Within r2SCAN+rVV10, a Co_Cu center (site 1 of 2) in orthorhombic Y-124 in No. 65 (25% Co) is found to have a density of states N(E) averaged over approximately EF ± 0.4 eV of 0.255 states/eV per atom and a spin polarisation near the Fermi level of -22.26 %.

trigonal In3Pd2 in No. 164 was studied in HISS, where its density of states N(E) averaged over approximately EF ± 0.4 eV equals 0.224 states/eV per atom.

Within DFT (LDA), a Re_Mn center in tetragonal Al2MnV in No. 123 (1 in 8) is found to have a density of states N(E) averaged over approximately EF ± 0.4 eV of 0.779 states/eV per atom, a spin polarisation near the Fermi level of -1.10 %, a total spin magnetic moment of the cell of 16.77 Bohr magnetons and a maximum local spin moment of 2.254 Bohr magnetons.

Ir2Cu3Al5 in C2/m was studied in hybrid DFT (HSE06), where its density of states N(E) averaged over approximately EF ± 0.4 eV equals 0.253 states/eV per atom.

A Fe_Nb center in Cu3Au-type Ir3Nb (1 in 8) was studied in hybrid DFT (HSE06), where its density of states N(E) averaged over approximately EF ± 0.4 eV equals 0.284 states/eV per atom, its spin polarisation near the Fermi level equals 5.49 %, its total spin magnetic moment of the cell equals 4.837 Bohr magnetons and its maximum local spin moment equals 3.824 Bohr magnetons.

A neutral Al_Ga center in rhombohedral Al2GaPt4Y in No. 166 (32-atom cell) was studied in DFT-PBEsol, where its density of states N(E) averaged over approximately EF ± 0.4 eV equals 0.261 states/eV per atom.

Within DFT (LDA), Ni substituting for Co in Mg4Co in C2/c (1 in 6) is found to have a density of states N(E) averaged over approximately EF ± 0.4 eV of 0.598 states/eV per atom, a spin polarisation near the Fermi level of -27.97 %, a total spin magnetic moment of the cell of 3.817 Bohr magnetons and a maximum local spin moment of 0.926 Bohr magnetons.

Within DFT (r2SCAN), a neutral Au_Pt center (site 2 of 3) in orthorhombic AuMg2Pt5 in No. 55 (32-atom cell) is found to have a density of states N(E) averaged over approximately EF ± 0.4 eV of 0.680 states/eV per atom.

Within DFT (LDA), tetragonal FePt2 in No. 141 is found to have a density of states N(E) averaged over approximately EF ± 0.4 eV of 0.907 states/eV per atom, a spin polarisation near the Fermi level of -29.35 % and a maximum local spin moment of 2.931 Bohr magnetons.

Within DFT (r2SCAN), a neutral Pt_Sb center in triclinic Pt5SbSr in No. 2 (42-atom cell) is found to have a density of states N(E) averaged over approximately EF ± 0.4 eV of 0.702 states/eV per atom.

Within hybrid DFT (HSE06), a neutral W_Ni center (site 3 of 3) in hexagonal Ni7W in No. 187 (24-atom cell) (remark: doubtful: the average over energy may be far from the value at the Fermi level itself, and can even change the other way) is found to have a density of states N(E) averaged over approximately EF ± 0.4 eV of 0.602 states/eV per atom.

orthorhombic Rh5Ru3 in No. 25 was studied in DFT (r2SCAN), where its density of states N(E) averaged over approximately EF ± 0.4 eV equals 1.192 states/eV per atom.

A Ti_V center in cubic MnMoV2 in No. 225 (6.25% Ti) was studied in DFT-PBEsol, where its density of states N(E) averaged over approximately EF ± 0.4 eV equals 0.656 states/eV per atom.

A Mn_Cu center in tetragonal CuHfPt6 in No. 123 (1 in 4) was studied in r2SCAN+rVV10, where its density of states N(E) averaged over approximately EF ± 0.4 eV equals 0.712 states/eV per atom, its spin polarisation near the Fermi level equals 3.09 % and its maximum local spin moment equals 4.207 Bohr magnetons.

orthorhombic Bi3Hf in No. 63 was studied in SCAN, where its density of states N(E) averaged over approximately EF ± 0.4 eV equals 0.532 states/eV per atom.

Within r2SCAN+rVV10, a La_Ba center in orthorhombic ordered Ba0.5Sr0.5Ge in No. 26 (1 in 8) is found to have a density of states N(E) averaged over approximately EF ± 0.4 eV of 0.421 states/eV per atom.

Within DFT-PBEsol, SnTe2 in Pa-3 (remark: doubtful) is found to have a density of states N(E) averaged over approximately EF ± 0.4 eV of 0.569 states/eV per atom.

Within rVV10, a Bi_Te center (site 3 of 3) in trigonal HfSe3Te3Zr2 in No. 156 (1 in 12) is found to have a density of states N(E) averaged over approximately EF ± 0.4 eV of 0.320 states/eV per atom.

Within DFT (r2SCAN), hexagonal Cu5Sc in No. 191 is found to have a density of states N(E) averaged over approximately EF ± 0.4 eV of 0.538 states/eV per atom.

A Hf_Zr center (site 1 of 2) in monoclinic MoRu2Si3Zr3 in No. 8 (1 in 9) was studied in HSEsol, where its density of states N(E) averaged over approximately EF ± 0.4 eV equals 0.222 states/eV per atom.

Within PBEsol+SOC, cubic Ni4UZn in No. 216 is found to have a density of states N(E) averaged over approximately EF ± 0.4 eV of 1.261 states/eV per atom.

tetragonal Pt9TaY2 in No. 123 was studied in DFT-PBEsol, where its density of states N(E) averaged over approximately EF ± 0.4 eV equals 0.370 states/eV per atom.

Within HISS, a Ga_Si center (next to 3 Fe, 1 Si and 5 Ti) in monoclinic FeSi2Ti2 in No. 12 (1 in 12) (remark: doubtful: the average over energy may be far from the value at the Fermi level itself, and can even change the other way) is found to have a density of states N(E) averaged over approximately EF ± 0.4 eV of 0.278 states/eV per atom.

Within DFT (LDA), Hf2W2C3Si in P63/mmc is found to have a density of states N(E) averaged over approximately EF ± 0.4 eV of 0.358 states/eV per atom.

Within hybrid DFT (HSE06), a Ta_Nb center (site 1 of 2) in orthorhombic C7Hf4Nb2Ti in No. 44 (1 in 4) is found to have a density of states N(E) averaged over approximately EF ± 0.4 eV of 0.189 states/eV per atom.

Within SG4, a Re_W center in monoclinic tungsten diarsenide in No. 12 (1 in 12) is found to have a density of states N(E) averaged over approximately EF ± 0.4 eV of 0.397 states/eV per atom.

tetragonal CaSbSn2 in No. 123 was studied in DFT-PBEsol, where its density of states N(E) averaged over approximately EF ± 0.4 eV equals 0.490 states/eV per atom.

P substituting for S (site 3 of 3) in Sc8Se3S4 in C2/m (1 in 8) was studied in GAM, where its density of states N(E) averaged over approximately EF ± 0.4 eV equals 0.529 states/eV per atom.

A Se_Te center in cubic Cu3NiTe4 in No. 215 (1 in 16) was studied in r2SCAN+SOC, where its density of states N(E) averaged over approximately EF ± 0.4 eV equals 0.715 states/eV per atom.

A neutral S_Ni center (site 1 of 2) in monoclinic GaNi2S3 in No. 9 (36-atom cell) was studied in DFT-PBEsol, where its density of states N(E) averaged over approximately EF ± 0.4 eV equals 0.670 states/eV per atom.

Within hybrid DFT (HSE06), a neutral Cu_i center in tetragonal ordered CdSn0.5Ge0.5As2 in No. 121 (32-atom cell) is found to have a density of states N(E) averaged over approximately EF ± 0.4 eV of 0.113 states/eV per atom.

Within DFT (r2SCAN), a P_C center in tetragonal CRu2YZn2 in No. 123 (1 in 4) is found to have a density of states N(E) averaged over approximately EF ± 0.4 eV of 0.364 states/eV per atom.